According to PBEsol + dilute-defect thermodynamics with r²SCAN vibrations, V(Cu) in Cu3Al intermetallic (space group #59) (site of multiplicity 2 and symmetry mm2, with the a axis shorter than b) (remark: the same calculation in r2SCAN missed its lab check on diffusion in compounds) has a log10 of the equilibrium concentration per lattice site at 400 °C (stoichiometric crystal) of -8.0, a log10 of the equilibrium concentration per lattice site at 400 °C (0.2 at.% excess Al) of -7.9 and a log10 of the equilibrium concentration per lattice site at 400 °C (0.2 at.% excess Cu) of -8.1. At the rev-vdW-DF2//r²SCAN+rVV10 level, the reaction [C4H11O3P]* + Ru(tmm)(CO)3 → [C4H11O3P]Ru(tmm)(CO)2* + CO (Ru(tmm)(CO)3 = tricarbonyl(trimethylenemethane)ruthenium) at a full inhibitor layer of butylphosphonic acid (bound by BuPO3H2 + OH* → PC4H10O3* + H2O; 3.4 per nm²) on a-TiO2 with a surface OH coverage of 4.1 per nm² (1.46 nm² cell) (remark: not checked against measurements; an unconfirmed saddle; one patch of a glass that a learned potential made) shows a transition-state energy (relative to the separated reactants) of 1.10 eV and an activation barrier (from the adsorbed state) of 1.75 eV.